Computed values

Ta₁₄WMo [P4/mmm, tetragonal], neutral tungsten on the tantalum site (WTa) (site 4 of 5), 32-atom supercell by HSEsol => average DOS within approximately ±0.4 eV of the Fermi level 0.971 states/eV per atom